Simulation summary

1. diffusion of the pair of substitutional As and a vacancy on Si sites along the Σ5 (001) twist grain boundary in diamond-cubic Si, charge state of the defect: 0: DFT-r2SCAN (remark: not checked against measurements) E_m along [1̄30] 2.58 eV